Calculated properties

cubic MgZnCo4S8 (magnesium zinc cobalt sulfide) (No. 216) (-3% (111) biaxial strain) was studied in GW (G₀W₀@r²SCAN), where its calculated direct band gap equals 1.440 eV.

monoclinic C3H9IPb (No. 11) was studied in rVV10, where its average distance from the Pb site to its 3 nearest neighbors equals 2.270 angstrom.

triclinic C20H10N4O2 (No. 2) (pressurized to 1 GPa) was studied in HSE06+D3(BJ), where its calculated direct band gap equals 1.797 eV and its directionally averaged hole effective mass (harmonic mean) equals 2.668 m_0.

L11 PtCu was studied in DFT-r2SCAN, where its mean atomic volume equals 13.6 Å³ per atom.

Within MACE-MPA-0+D3(BJ) (machine-learned potential), stannite Cu2CdSnS4 (No. 121) (-0.5% axial strain in the [100] direction) is found to have a strain energy of 0.050 meV/atom and a σ_uniaxial (tensile > 0) of -0.155 GPa.

trigonal PdNi6Co2In3 intermetallic (No. 156) was studied in PET-OMat-S (machine-learned potential), where its formation enthalpy equals 0.07 eV/atom.

orthorhombic W2Mo5Co intermetallic (No. 47) was studied in DFT-PBEsol, where its magnetic moment equals 0.19 μB/atom.

Within PET-OMat-S (machine-learned potential), Co2Ag2Cu3 (I4mm) is found to have an elastic tensor component C44 of 66.16 GPa, a Poisson's ratio (Hill) of 0.345, a polycrystalline P-wave velocity of 4.528 km s⁻¹, a shear sound speed (polycrystalline) of 2.202 km s⁻¹ and a θD^el of 310.7 K.

monoclinic AlNbO4 (aluminum niobium oxide) (No. 13) was studied in DFT-r2SCAN, where its CBM effective mass equals 1.45 m_0.

Within DFT-r2SCAN, rhombohedral FeCu2Al4 intermetallic (No. 166) (R-3m atomic arrangement with 50% mixed pairs) (remark: doubtful: the average over energy may be far from the value at the Fermi level itself, and can even change the other way) is found to have a D(E) averaged from about 0.4 eV below to about 0.4 eV above EF of 0.400 states/eV per atom.

tetragonal Y2AuPd3 intermetallic (No. 99) was studied in BLYP, where its calculated E_gap equals 0.00 eV.

Within r²SCAN+D3(BJ), triclinic C4H8N3O4P (No. 1) is found to have a calculated E_gap of 3.72 eV.